Calculations on Sc2SbP (P63/mmc) with rSCAN yield a formation energy from the elements of -1.39 eV/atom.
Calculations on Ti2Nb3TaC3 (No. 156) with DFT (PBEsol) yield a formation energy from the elements of -0.60 eV/atom.
Calculations on diniobium trioxide (No. 15) with SevenNet-l3i5 (machine-learned potential) yield a formation energy from the elements of -2.18 eV/atom.
With WC, we obtain for AgLa2Ba (No. 99) a formation energy from the elements of -0.08 eV/atom.
Calculations on CrW5 (No. 123) with HSE06 hybrid DFT yield a formation energy from the elements of 0.20 eV/atom.
Calculations on ordered MoSe0.5Te1.5 (No. 6) with vdW-DF2 yield a formation energy from the elements of -0.24 eV/atom.
Calculations on Ba4LiZn3Ge4 (I-42m) with DFT (PBEsol) yield a formation energy from the elements of -0.52 eV/atom.
Calculations on HfSn4S6Se4 (P3m1) with r2SCAN+D3(BJ)-ATM yield a formation energy from the elements of -0.74 eV/atom.
Calculations on Pb2GeS2Se (No. 139) with DFT (PBEsol) yield a formation energy from the elements of -0.42 eV/atom.
Calculations on Pt3MgSe8 (No. 166) with BEEF-vdW yield a formation energy from the elements of -0.35 eV/atom.
With r2SCAN meta-GGA, we obtain for Al7N2P4As (No. 160) a formation energy from the elements of -0.67 eV/atom.
Calculations on BiPt4Sc4Sb3 (No. 215) with SCAN (remark: doubtful: it includes the strain energy of another functional's geometry) yield a formation energy from the elements of -1.38 eV/atom.
With DFT (PBEsol), we obtain for Sn2CaSe2S (No. 38) a formation energy from the elements of -0.99 eV/atom.
With r2SCAN meta-GGA, we obtain for Mn3Ge (No. 194) (remark: doubtful) a formation energy from the elements of -0.07 eV/atom.
Calculations on NbTiCN (No. 11) with PET-OMat-S (machine-learned potential) yield a formation energy from the elements of -1.07 eV/atom.
Calculations on SnAg2Se2Te (No. 36) with SOGGA yield a formation energy from the elements of -0.11 eV/atom.